Computed values

DFT (PBEsol) run on Pt3PdSi4 [Pm], Ga substituting for Si (site 3 of 4), 1 in 16 finished: lattice constant a = 5.587 Å, lattice constant b = 3.556 Å, lattice constant c = 5.979 Å, mean distance from the doped site to its 8 nearest neighbours = 2.645 Å, change in volume per atom = 0.317 %